First-principles data

| Compound | Space group | Case | Theory | Remark | Result |
|---|---|---|---|---|---|
| L10 NiPt(110) surface | P4/mmm | 5.8 Å film | GGA-PBE | - | spin polarisation of the electronic states near the Fermi level -44.69 %; maximum local spin moment 0.860 μ_B |
| alpha-quartz GeO2(0001) surface | - | 5.8 Å film | PBE0@PBE | - | ionization potential (IP) 10.0 eV |
| ordered Ta0.5Nb0.5C(11-20) surface | P-6m2 | 6.1 Å film | GGA-PBE | - | work function 3.9 eV |
| KSc3VP4 | P-43m | neutral vanadium vacancy (Vac_V), 36-atom cell | revPBE | doubtful | mean density of states in a window of roughly ±0.4 eV centred on EF 0.657 states/eV per atom |